{"compound": "molybdenite (molybdenum disulphide)", "space_group": "No. 194", "system": "Pd at the Mo position (Pd_Mo)", "method": "DD-RSH-CAM", "remark": "a less sure level; less sure for a partly filled d or f shell; a lower state may be missing", "acceptor level (-1/0) above Ev [eV]": 0.55, "acceptor level (-1/0) below Ec [eV]": 0.92}
{"compound": "V_O in amorphous In-Ga-O (In:Ga = 2:1 at. ratio)", "system": "averaged over 5 O sites, each coordinated by 4 In", "method": "HSE06", "remark": "a learned potential made the glass; not checked against measurements; the RPA puts such levels lower in energy; leaves out sites that trap nothing; some of its traps are shallow in r2SCAN, and may ionise in a larger cell", "transition level (0/+2) below Ec [eV]": -0.19, "(+2/0) charge transition level below the conduction band minimum, after any downhill hop in each charge state [eV]": -0.59, "+2/0 transition level below the conduction band, with both charges kept at one site [eV]": -0.05}
{"compound": "gas-phase dissociation SeMe(NHMe) → SeMe + NHMe", "method": "PBE0-D3(BJ)//ωB97X-D3(BJ)", "remark": "not checked against measurements", "BDE at 0 K [eV]": 2.16}
{"compound": "clean a-InGaZnO4 slab", "system": "C atom (in a molecule with no bond to the surface; bonded to H and 3 F) of intact adsorbed CHF3, surface coverage 0.86 nm⁻²", "method": "PBEsol ΔSCF on r²SCAN+rVV10 geometries", "remark": "its lab check passed, but had no case like this; one small patch, and a learned potential made the glass; less sure, as electrons probably drifted into a level that the hole pulls down", "C 1s binding energy (referenced to the vacuum level of the adsorbate-free surface, calibrated to one measured line) [eV]": 297.96}